Calculated properties

compound, space group, functional, ρλ product along the least favorable axis [×10⁻¹⁶ Ω m²]
orthorhombic Ca2 Te3 Y1, "Immm, orthorhombic", r2SCAN+rVV10, 32.2
orthorhombic Hf3 Mg2 Zr2, "Cmmm, orthorhombic", DFT-r2SCAN, 34.8